formula, space group, method, remark, result
Rh2CrAl, Fm-3m, r2SCAN + SOC, -, Cr orbital moment for magnetization along [1 1 −1] 0.011 μ_B; Cr orbital moment for magnetization along [1 −1 0] 0.024 μ_B
monoclinic manganese(II) metavanadate, -, r2SCAN + SOC, -, anisotropy constant K 0.020 MJ/m³; magnetocrystalline energy 0.013 meV per magnetic atom
W2Mn2Fe2GaAl, P-4m2, r2SCAN + SOC, -, local orbital moment on Mn for spin quantisation along the c axis 0.050 μ_B; mL(Mn) with spins along the a direction 0.022 μ_B
P-3m1 Nd2O2Se(0001) on R-3m Bi2Te2Se(0001), -, r2SCAN+rVV10 with HSE06 band edges, 4f levels left out; this method missed its lab check, conduction-band edge of Nd2O2Se above that of Bi2Te2Se 3.04 eV
Ba2IrIn, Cm, r2SCAN+rVV10, -, modulus of the indium nuclear quadrupole coupling e²Qq/h 379 MHz; highest-frequency In NQR line 59.8 MHz
SiO2(001) (P4_12_12) with a cubic LaTe(100) overlayer, -, r2SCAN+rVV10, -, potential step due to the interface dipole -0.44 eV
Eu2Ni2Br, P-6m2, r2SCAN, -, product of resistivity and electron mean free path along the least favourable axis 283 ×10⁻¹⁶ Ω m²; degree of spin polarization of the current -57 %
non-crystalline Zr34W24Cu23Si19, -, r2SCAN, a learned potential made the glass; the density missed its lab check, Young's modulus (Y) 119.399 GPa; mean coordination by solid-angle shells 12.037; mean bond length by solid-angle shells 2.881 Å
AgMgInSe3, Cm, r2SCAN+rVV10, -, per-axis rms displacement of Ag atoms from equilibrium at 0 K 0.058 Å; per-axis rms displacement of Mg atoms from equilibrium at 0 K 0.062 Å; per-axis rms displacement of In atoms from equilibrium at 0 K 0.044 Å; per-axis rms displacement of Se atoms from equilibrium at 0 K 0.048 Å
Ba3Mg2In2, Pbcm, r2SCAN, -, main component Vzz of the EFG tensor at Mg 1.87 ×10²¹ V/m²; Mg quadrupolar asymmetry parameter ηQ 0.29; modulus of the magnesium nuclear quadrupole coupling e²Qq/h 9.02 MHz; highest-frequency Mg NQR line 2.66 MHz
HfNiIr2, P4/mmm, r2SCAN, -, main component Vzz of the EFG tensor at Hf -7.49 ×10²¹ V/m²; modulus of the hafnium nuclear quadrupole coupling e²Qq/h 610 MHz; highest-frequency Hf NQR line 131 MHz
Ca8PN4, F-43m, r2SCAN, -, calculated minimum direct band gap 1.01 eV
NiPd7, Fm-3m, r2SCAN, -, G 62.0 GPa; Young's modulus (Y) 167 GPa; Poisson's ratio 0.35; ρ 11.4 g/cm3; B 181 GPa; universal anisotropy index A^U 0.81
BaIrAl, Pnma, r2SCAN, -, Ba quadrupolar asymmetry parameter ηQ 0.12; main component Vzz of the EFG tensor at Ir -9.68 ×10²¹ V/m²; Ir quadrupolar asymmetry parameter ηQ 0.89
413 MAX phase AlTi4N3(0001)/emplectite BiCuS2(001), -, r2SCAN+rVV10 with HSE06 band edges, this method failed a lab check: a barrier's change between two metals on one substrate, electron injection barrier -0.02 eV
"tetragonal AlInP2(112) [zincblende (110)]/cubic SiGe(110) interface, coincidence cell 2", -, HSE06, not checked against measurements, conduction-band edge of AlInP2 above that of SiGe 0.28 eV